Within PBE+D3(BJ), AlAsBN (No. 187) (keeping the AlBNP lattice) (remark: doubtful) is found to have an average ε_∞ of 12.82.
Within rev-vdW-DF2, Mo₃Te₈W (No. 44) (-0.5% uniaxial deformation along [100]) is found to have an elastic strain energy of 0.261 meV per atom and a σ_uniaxial (tensile > 0) of -0.605 GPa.
Within RPBE, AuCuSn2 (P-6m2) (+1.6% biaxial strain in the (0001) plane) is found to have a density of states within about 0.2 eV of the Fermi energy of 0.361 states/eV per atom.
NbSi₆W₂ (No. 69) (+1% uniaxial deformation along [001]) was studied in CHGNet 0.3.0 (machine-learned potential), where its elastic strain energy equals 0.713 meV per atom and its σ_uniaxial (tensile > 0) equals 1.634 GPa.